We ran LC-ωPBE-D3(BJ)/SMD//B3LYP-D4 on Nb-N scission by H3PO4 at an oxidized Nb nitride surface (aqueous, cluster model NbO(OH)2-NHNbO(OH)2) (microsolvated by 3 extra waters, 1 mol/L etchant, metal binds the entering ligand first) (remark: this method missed its lab check; another path, with a much lower barrier, may be taken instead; the metal has fewer neighbors than in many solids, so may react far more easily than its film; the metal may hold too few waters; ωB97M-V's barriers on metals are below measured ones; forms with a further bridge, which can be much lower, were left out) and found that its Gibbs energy barrier at 25 °C (largest rise from the reactants or any minimum reached first) is 21.5 kJ/mol and its log10 of the Eyring rate per bond in s⁻¹ (25 °C, 1 mol/L of etchant) is 9.0.

When Rh(111) with adsorbed ZnCl<sub>2</sub> is calculated with rev-vdW-DF2 (remark: this method missed its lab check on binding energies; some starts fell apart, so it may be short-lived), the harmonic free energy of adsorption at 10 Pa (200 °C) is -0.71 eV, the harmonic free energy of adsorption at 10 Pa (300 °C) is -0.48 eV and the harmonic free energy of adsorption at 10 Pa (400 °C) is -0.25 eV.

We ran ωB97X-D3(BJ) on gaseous PHEt⁻ (singlet, anion of: ethylhydridophosphorus) and found that its Hirshfeld charge on the P atom is -0.59 e, its Hirshfeld charge on the lone H on the central P is -0.09 e and its Hirshfeld charge on the ethyl ligand is -0.32 e.

When a Zn atom (bonded to 5 O; 3.73 Å from the defect) at an O vacancy (charge +2; the missing O was bonded to 1 In, 1 Ga and 2 Zn; nearest metals Ga at 2.0 Å, Zn at 2.1 Å, Zn at 2.2 Å, In at 2.4 Å and Ga at 3.5 Å) in amorphous InGaZnO4 is calculated with HSE06 on r²SCAN geometries (remark: such values missed their lab check; a learned potential made the glass), the quadrupole coupling C_Q of ⁶⁷Zn is -22.0 MHz.